Crystal, Symmetry, Theory, Nearest neighbours (Pt–Ge) [Å], Nearest neighbours (Ge–Ge) [Å], Nearest neighbours (Ca–Ge) [Å]
Ca3PtGe3, C2/m, r2SCAN meta-GGA, 2.53, 2.56, 3.06